With hybrid DFT (HSE06), we obtain for Rh4Sn3Pb5 in P-43m, #215 a mean atomic volume of 22.7 A^3/atom.